DFT results

| Crystal | System | Functional | Remark | Result |
|---|---|---|---|---|
| bare (100) face of copper | reaction Ru(tmm)(CO)3 → Ru(tmm)(CO)2* + CO* (Ru(tmm)(CO)3 = tricarbonyl(trimethylenemethane)ruthenium), 1.01 nm² surface unit cell | rev-vdW-DF2//r2SCAN+rVV10 | r2SCAN+rVV10 missed its lab check on barriers; a higher saddle may lie on the way; the adsorbed molecule has a nearly broken bond | energy barrier with respect to the adsorbed state 0.83 eV |
| amorphous HfO2 with 6.7×10¹⁴ OH/cm² | reaction Hf(NMe2)4 → HfC8H24N4(H)* (in which the surface's O-H bond parts, with what it took from the surface in brackets; Hf(NMe2)4 = tetrakis(dimethylamido)hafnium) at a full inhibitor layer of butyltrihydroxysilane (bound by Si(nBu)(OH)3 + OH* → SiC4H11O3* + H2O; 4.2 per nm²), less one molecule per cell,, 1.19 nm² surface unit cell | HSE06-D3(BJ)//r2SCAN+rVV10 | not checked against measurements; from a constrained structure, not a true saddle; one patch of a glass that a learned potential made; the reference layer relaxed to a lower form | ETS relative to the separated reactants -0.65 eV; energy barrier with respect to the adsorbed state 0.33 eV |
| bare C54-phase TiSi2(001) | reaction C4H12NSi* → CH3* + C3H9NSi* at a full inhibitor layer of bis(dimethylamino)dimethylsilane (bound by SiMe2(NMe2)2 → SiC4H12N* + C2H6N*; 1.3 per nm²), 1.57 nm² surface unit cell | transition-state theory on rev-vdW-DF2//r2SCAN+rVV10 | r2SCAN+rVV10 missed its lab check on layers' densities and losses; the slab has a lower form; with estimated vibrations | forward Arrhenius activation energy at 250 °C 0.94 eV; log10 of the forward rate coefficient in s⁻¹ at 250 °C 3.8; base-10 logarithm of the per-site forward rate in s⁻¹ at 250 °C, assuming no reverse reaction 3.8 |
| Si(100) (2×1) reconstructed surface with every dimer atom capped by one Cl | MoOCl4 adsorbed, surface cell area 1.18 nm², p = 10 Pa | transition-state theory on rev-vdW-DF2//r2SCAN+rVV10 | not checked against measurements | log10 θeq of the intact molecule at 250 °C, neglecting reactions -9.7 |
| methylated amorphous SiO2 (a model of SiOCH), with 2.8 Si-CH3 and 1.4 OH per nm², carrying the product of Mo(CO)6 → Mo(CO)5* + CO | reaction Mo(CO)5* + H2 → Mo(CO)5(H2) (which leaves the surface), surface cell area 1.45 nm², p = 10 Pa | transition-state theory on optB88-vdW//r2SCAN+rVV10 | not checked against measurements; one patch of a glass that a learned potential made; the slab may have a lower form | Arrhenius activation energy of the reaction from the adsorbed state at 250 °C 0.51 eV; log10 of the rate constant from the adsorbed state in s⁻¹ at 250 °C 6.8; decadic logarithm of the reverse reaction rate constant, k in s⁻¹, at 250 °C 10.1; log10 of the rate coefficient for desorption of the gaseous product in s⁻¹ at 250 °C 12.4; decadic logarithm of the reaction probability per incident molecule at 250 °C -5.1 |
| amorphous MoO3 with 4.1 OH per nm² (a model of molybdenum's native oxide), carrying the product of MoOCl4 → MoOCl3* + Cl* | reaction MoOCl3* + H2 → MoHOCl2* + HCl, 1.46 nm² surface unit cell | r2SCAN+rVV10 | not checked against measurements; one patch of a glass that a learned potential made; the precursor's own reaction is doubtful | energy of the adsorbed products relative to the separated reactants 0.97 eV; overall energy change of reaction from isolated reactants to isolated products 0.93 eV |
| bare Co(0001) | reaction C4H10O3P* → C4H10O2P* + O* at a full inhibitor layer of butylphosphonic acid (bound by BuPO3H2 → PC4H10O3* + ½ H2; 5.4 per nm²), 1.47 nm² cell | transition-state theory on r2SCAN+rVV10 | this method missed its lab check on layers' densities and losses; the products may lie far above their lowest places; with estimated vibrations | decadic logarithm of the reverse reaction rate constant, k in s⁻¹, at 250 °C 9.8 |
| bare (10-10) face of ruthenium | reaction Hf(NMe2)4 → C8H23HfN4* + H* (by C-H scission; Hf(NMe2)4 = tetrakis(dimethylamido)hafnium) at a full inhibitor layer of aniline (bound by aniline → C6H6N* + ½ H2; 3.3 per nm²), less one molecule per cell,, surface cell area 0.92 nm², p = 10 Pa | transition-state theory on r2SCAN+rVV10 | not checked against measurements; crowded by its periodic images; r2SCAN+rVV10's magnetism here may be an artefact; with estimated vibrations | Arrhenius activation energy of the reaction from the adsorbed state at 250 °C 0.43 eV; log10 A (s⁻¹), reaction from the adsorbed state, 250 °C 8.4; log10 of the rate constant from the adsorbed state in s⁻¹ at 250 °C 4.2 |
| amorphous Ta2O5 with 4.7 OH per nm², carrying the product of O-H* + Mo(PhEt)2 → O-Mo(PhEt)(PhEt·H)* | reaction Mo(PhEt)(PhEt·H)* + H2 → MoH(PhEt)(PhEt·H)* + H* (with that H on an atom that held the fragment), 1.27 nm² cell, gas at 10 Pa | transition-state theory on rev-vdW-DF2//r2SCAN+rVV10 | not checked against measurements; a higher saddle may lie on the way; a lower path may exist; includes a rearrangement of the surface; one patch of a glass that a learned potential made; the adsorbed and transition states count from slightly different forms of the surface; the precursor's own reaction is doubtful; the product can fall back, so it assumes a further step that takes 1 s; the reference surface isn't in its lowest form; the slab has a lower form; the surface rearranged as it relaxed; with estimated vibrations | log10(net TOF / s⁻¹) at 150 °C, without competing reactions -20.9; log10(net TOF / s⁻¹) at 250 °C, without competing reactions -18.6; log10(net TOF / s⁻¹) at 350 °C, without competing reactions -17.0; log10(net TOF / s⁻¹) at 450 °C, without competing reactions -15.9 |
| TiN(111) with θ(O) = 1 at the next N sites and θ(H) = 1/3 on top of the O | reaction O-H* + CoCp(CO)2 → O-Co(CO)2* + CpH (CoCp(CO)2 = dicarbonyl(cyclopentadienyl)cobalt), surface cell area 0.93 nm², p = 10 Pa | transition-state theory on rev-vdW-DF2//r2SCAN+rVV10 | this method missed its lab check on sticking probabilities; a structure isn't fully relaxed; an approximate top, which may be no true saddle; its electronic state is in doubt; the path was followed in a higher electronic state | Arrhenius activation energy of the reaction from the adsorbed state at 250 °C 1.03 eV; log10 of the rate constant from the adsorbed state in s⁻¹ at 250 °C 4.2; decadic logarithm of the reverse reaction rate constant, k in s⁻¹, at 250 °C 12.5; decadic logarithm of the reaction probability per incident molecule at 250 °C -8.9 |
| bare W(110) | MoCl5 adsorbed on a full inhibitor layer of phenylphosphonic acid (bound by PhPO3H2 → PC6H6O3* + ½ H2; 2.0 per nm²), 1.48 nm² cell | transition-state theory on r2SCAN+rVV10 | not checked against measurements; the adsorbed precursor is ionized, so this holds only at about one per cell; with estimated vibrations | kB T² d ln k_des/dT for molecular desorption at 400 °C 2.61 eV; log10 of the attempt frequency for molecular desorption in s⁻¹ at 400 °C 16.8; log10 of the molecular desorption rate constant in s⁻¹ at 250 °C -8.3; log10 of the molecular desorption rate constant in s⁻¹ at 400 °C -2.7; log10 of the molecular desorption rate constant in s⁻¹ at 550 °C 0.9 |
| TiC(100) (clean surface) | reaction Hf(NEtMe)4 → C12H31HfN4* + H* (by C-H scission; Hf(NEtMe)4 = tetrakis(ethylmethylamido)hafnium), surface cell area 1.21 nm², p = 10 Pa | transition-state theory on rev-vdW-DF2//r2SCAN+rVV10 | this method missed its lab check on sticking probabilities; crowded by its periodic images | log10 of the rate constant from the adsorbed state in s⁻¹ at 250 °C 5.4 |